Computed values

We ran DFT (r2SCAN) on a Ga atom (bonded to 4 O; 2.77 Å from the defect) at interstitial H (charge -1; as a hydroxyl; nearest metals Ga at 2.4 Å, Ga at 2.6 Å, Zn at 2.7 Å, Ga at 2.8 Å and Ga at 2.8 Å) in amorphous Ga-Zn-O with Ga:Zn = 1:1 (remark: such values missed their lab check; a learned potential made the glass; metals trap two of the electrons) and found that its quadrupole coupling C_Q of ⁷¹Ga is -16.9 MHz and its field-gradient asymmetry η is 0.66.
We ran DFT (r2SCAN) on a Ga atom (bonded to 4 O; 3.17 Å from the defect) at interstitial H (charge -1; as a hydroxyl; nearest metals In at 2.7 Å, In at 2.9 Å, Ga at 3.1 Å, Ga at 3.2 Å and In at 3.2 Å) in amorphous indium gallium zinc oxide with an atomic ratio of In:Ga:Zn = 1:2:1 (remark: such values missed their lab check; a learned potential made the glass; metals trap two of the electrons, and in HSE06 such forms are almost never as stable as charge +1; includes a lasting rearrangement of the glass) and found that its quadrupole coupling C_Q of ⁷¹Ga is 9.4 MHz and its field-gradient asymmetry η is 0.60.
When a Ga atom (bonded to 4 O; to 5 O without the defect; 3.54 Å from the defect) at interstitial H (charge -1; as H on metal; nearest metals Ga at 1.5 Å, Ga at 2.4 Å, Ga at 2.6 Å, Ga at 3.0 Å and Ga at 3.1 Å) in amorphous Ga-Zn-O with Ga:Zn = 5:1 is calculated with DFT (r2SCAN) (remark: such values missed their lab check; a learned potential made the glass; usually not the lowest form at this charge), the quadrupole coupling C_Q of ⁷¹Ga is -23.7 MHz and the field-gradient asymmetry η is 0.46.
When a Ga atom (bonded to 4 O at 1.82 to 1.89 Å) in amorphous In-Ga-O with In:Ga = 1:2 (quenched structure 6, no defects) is calculated with DFT (r2SCAN) (remark: such values missed their lab check; a learned potential made the glass), the quadrupole coupling C_Q of ⁷¹Ga is 23.7 MHz and the field-gradient asymmetry η is 0.87.
When a Ga atom (bonded to 4 O; 3.91 Å from the defect) at an O vacancy (charge 0; the missing O was bonded to 1 In and 2 Ga; nearest metals Ga at 1.3 Å, In at 1.9 Å, Ga at 2.0 Å, Zn at 3.3 Å and Ga at 3.4 Å) in amorphous indium gallium zinc oxide with an atomic ratio of In:Ga:Zn = 1:4:1 is calculated with HSE06 on r2SCAN geometries (remark: such values missed their lab check; a learned potential made the glass), the quadrupole coupling C_Q of ⁷¹Ga is 13.6 MHz.
We ran DFT (r2SCAN) on a Ga atom (bonded to 4 O; 3.67 Å from the defect) at an O vacancy with one H 2.4 Å away (charge -1; as H on metal; the missing O was bonded to 4 Ga; the metals nearest to the vacant site are Ga at 1.2 Å, Ga at 1.5 Å, Ga at 3.2 Å, Ga at 3.4 Å and Ga at 3.4 Å) in amorphous Ga2O3 (remark: such values missed their lab check; a learned potential made the glass; metals trap two of the electrons) and found that its quadrupole coupling C_Q of ⁷¹Ga is 15.1 MHz and its field-gradient asymmetry η is 0.76.
We ran DFT (r2SCAN) on a Ga atom (bonded to 4 O; 3.76 Å from the defect) at interstitial H (charge +1; as a hydroxyl; nearest metals Ga at 2.4 Å, Ga at 2.5 Å, Ga at 2.6 Å, In at 2.8 Å and Ga at 2.8 Å) in amorphous In-Ga-O with In:Ga = 1:5 (remark: such values missed their lab check; a learned potential made the glass) and found that its quadrupole coupling C_Q of ⁷¹Ga is -20.2 MHz and its field-gradient asymmetry η is 0.40.
We ran HSE06 on r2SCAN geometries on a Ga atom (bonded to 4 O at 1.83 to 1.87 Å) (the lower in coupling of 2 such) in amorphous Ga-Zn-O with Ga:Zn = 2:1 (quenched structure 5, no defects) (remark: such values missed their lab check; a learned potential made the glass) and found that its quadrupole coupling C_Q of ⁷¹Ga is -13.3 MHz.
When a Ga atom (bonded to 4 O; 3.57 Å from the defect) at interstitial H (charge -1; as a hydroxyl; nearest metals Ga at 2.1 Å, Ga at 2.3 Å, In at 2.4 Å, Zn at 2.7 Å and Zn at 3.2 Å) in amorphous indium gallium zinc oxide with an atomic ratio of In:Ga:Zn = 2:3:1 is calculated with DFT (r2SCAN) (remark: such values missed their lab check; a learned potential made the glass; the structure isn't a minimum in HSE06; metals trap two of the electrons, and in HSE06 such forms are almost never as stable as charge +1), the quadrupole coupling C_Q of ⁷¹Ga is 17.4 MHz and the field-gradient asymmetry η is 0.62.